When Ga2NiSe4 (space group I-4, no. 82) is calculated with r2SCAN (remark: doubtful: it includes the strain energy of another functional's geometry), the formation energy is -0.52 eV/atom. When MoWNbO9 (space group P3m1, no. 156) is calculated with r2SCAN (remark: doubtful), the magnetic moment is 0.08 μB/atom. When SbFeO3 (space group Pm) is calculated with LAK (remark: not the ground state), the hole mass (harmonic mean over directions) is 0.936 m_e and the largest spin moment on one atom is 4.091 μB. We ran r2SCAN on SnIr3V2 (space group P4/mmm, no. 123) and found that its density is 14.95 g/cm³, its mean distance to the nearest neighbour is 2.672 Å, its lattice constant a is 2.832 Å, its lattice constant c is 11.04 Å and its mean distance from the Sn site to its 12 nearest neighbours is 2.853 Å. We ran PET-MAD-S 1.6 (machine-learned potential) on CaSrBa2Sb2 (space group P-4m2, no. 115) and found that its bulk modulus is 29 GPa. We ran PBEsol on ZnMg5Te2SSe3 (space group P1, no. 1) and found that its formation energy is -1.02 eV/atom. We ran PBEsol on Sc2La6SO (space group Fm-3m, no. 225) and found that its formation energy is -0.92 eV/atom. We ran HSE06+D3(BJ) on Sn2S3Se (space group P-1, no. 2) ((100) in-plane biaxial strain of +1.6%, no out-of-plane cell relaxation) and found that its computed smallest direct gap is 1.521 eV, its energy relative to the unstrained cell is 6.043 meV/atom and its mean in-plane stress, positive in tension is 2.555 GPa. When ZnNiSi (space group Imma, no. 74) (lattice fixed to that of NiZnGa) is calculated with PBEsol+DMFT, the largest lasting moment of a d shell in the paramagnet is 0.043 μB, the largest instantaneous moment of a d shell is 0.943 μB and the mass enhancement of the quasiparticles is 1.109. We ran PBEsol on Zn5S2SeTe2 (space group Cm, no. 8) ((001)-plane biaxial strain: +1%) and found that its volume is 23.3 Å³/atom. When Cu5Si (space group P-62m, no. 189) (-2% strain applied along the [11-20] axis) is calculated with mBEEF, the volume is 11.4 Å³/atom. We ran PBE0 on CoAgCuBr4 (space group I-4, no. 82) (+3% strain applied along the [110] axis) and found that its largest spin moment on one atom is 2.658 μB, its energy relative to the unstrained cell is 1.221 meV/atom and its uniaxial stress, positive in tension is 0.450 GPa. We ran PBEsol on LaY2ZrO (space group P4/mmm) (remark: without LO-TO splitting) and found that its highest zone-center phonon is 358 cm-1. We ran PBEsol on AgHf2Ti (space group P4/mmm) and found that its formation energy is -0.06 eV/atom. We ran HSE06 on Al3InSc2N6 (space group Pm, no. 6) and found that its volume is 10.0 Å³/atom. We ran PET-OMat-S+D3(BJ) (machine-learned potential) on AlGa2Te3 (space group C2/m, no. 12) (+2.4% strain applied along the [010] axis) (remark: without LO-TO splitting) and found that its highest zone-center phonon is 366 cm-1. When ThCs2I2Br4 (space group C2/m, no. 12) is calculated with r2SCAN, the mean distance from I to its nearest neighbour is 3.099 Å and the mean distance from Br to its nearest neighbour is 2.831 Å. When W2HfN (space group P4/nmm, no. 129) is calculated with OFR2, the density of states within about 0.2 eV of the Fermi level is 0.471 states/eV per atom. When CuCs4Br3 (space group Cmmm, no. 65) is calculated with BLYP+SOC, the formation energy is -1.40 eV/atom. We ran PBEsol on ZnHgCdBeS4 (space group Pm, no. 6) and found that its lowest optical phonon at the zone centre (negative if imaginary) is 35.17 cm⁻¹. We ran HSE06 on Mg2Zn2SeS3 (space group C2) and found that its computed smallest direct gap is 3.635 eV. We ran HSE06 on AuK (space group Fm-3m, no. 225) and found that its volume is 40.1 Å³/atom. We ran PBEsol on SnAuCo (space group I4/mmm, no. 139) and found that its elastic constant C33 is 245.9 GPa, its elastic constant C44 is 12.09 GPa and its Poisson's ratio (Hill average) is 0.395. When Bi4MgO8 (space group P-1, no. 2) is calculated with r2SCAN+D3(BJ)-ATM, the formation energy is -1.41 eV/atom. We ran r2SCAN+D3(BJ) on La2OTe2 (space group Ibam, no. 72) (remark: doubtful: it includes the strain energy of another functional's geometry) and found that its formation energy is -2.57 eV/atom. We ran GFN1-xTB (tight binding) on Zr3S2Se4 (space group P-3m1, no. 164) ((0001) in-plane biaxial strain of +2%, no out-of-plane cell relaxation) (remark: doubtful: it relaxed to a cell whose proportions differ from the given one's by over 8%) and found that its energy relative to the unstrained cell is 6.712 meV/atom and its mean in-plane stress, positive in tension is 2.199 GPa. When Nb2PbO6 (space group C2/m, no. 12) is calculated with r2SCAN (remark: doubtful), the hole mass (harmonic mean over directions) is 0.743 m_e. When Sn8SSe6Te (space group Cmmm, no. 65) is calculated with PBEsol, the volume is 26.5 Å³/atom. When NbTiGe (space group P-62m, no. 189) is calculated with HSE06, the density of states within about 0.2 eV of the Fermi level is 0.413 states/eV per atom. When Co2Ge2STe3 (space group R3m, no. 160) is calculated with PBEsol, the volume is 20.6 Å³/atom. We ran rSCAN on Cd6Se3TeS2 (space group P31m) (remark: doubtful: it includes the strain energy of another functional's geometry) and found that its energy of mixing from Cd2SeTe and Cd2SeS in the P3m1 structure is -3.813 meV/atom. When SnCu2BeSe4 (space group I-4, no. 82) is calculated with SevenNet-0 (machine-learned potential), the volume is 22.0 Å³/atom.